Simulation summary

Ni₃Ge [Fm3̄m] by DFT (r2SCAN) -> bare conduction-electron plasma energy Ep 6.08 eV, lowest plasmon excitation energy 16.36 eV, −Re(ε)/Im(ε) at a wavelength of 633 nm 0.31, solar absorptance of an opaque sample 39 %, luminous transmittance of a 10 nm thick film 35 %, ⟨ε2^inter⟩ (800–2500 nm) 21
RbKSrH4 [I4mm] by r2SCAN+rVV10 -> formation energy per atom -0.39 eV atom⁻¹
ErAgSi [P6̄2m] by DFT (r2SCAN) -> Drude plasma frequency 1.45 eV, root-mean-square Fermi velocity 3.53 ×10⁵ m/s, ρλ 89.0 ×10⁻¹⁶ Ω m², minimum plasma frequency 1.15 eV, largest intraband plasma frequency 1.92 eV, ρλ product along the best axis 59.3 ×10⁻¹⁶ Ω m²
AgBiCl₄ [C2/c] by r2SCAN+rVV10 -> energy above hull (E_hull) 32 meV atom⁻¹, cohesive energy of the solid 2.84 eV atom⁻¹, crystallographic density Dx 4.49 g/cm³, ΔEf with SOC -0.940 eV atom⁻¹
LiHo₃Ge₂O₈F₂ [C2/c] by DFT (r2SCAN) -> me* at 17° from c 0.46 m_e, electron effective mass along b 0.54 m_e, CB effective mass me* at 17° from the a* direction 0.55 m_e
C₅H₄BrCl₂CuN [C2/c] by r2SCAN+rVV10 -> Bader partial charge averaged over N sites -1.31 e, Bader partial charge averaged over H sites 0.12 e, Bader partial charge averaged over Cu sites 1.03 e, Bader partial charge averaged over C sites 0.20 e, Bader partial charge averaged over Br sites -0.02 e, Bader partial charge averaged over Cl sites -0.59 e
C₁₀H₁₀N₂O₆ [P2₁/c] by r2SCAN+rVV10 -> electron effective mass 17.00 m_e
KGe₅Br₁₁ [C2/m] by r2SCAN+rVV10 -> number of 3p electrons per potassium atom in filled states 6.0, potassium 3p band centre (filled states only, valence band top at zero) -13.25 eV, number of 4s electrons per germanium atom in filled states 2.0, germanium 4s band centre (filled states only, valence band top at zero) -6.33 eV, number of 4p electrons per germanium atom in filled states 1.6, number of 4p electrons per bromine atom in filled states 5.3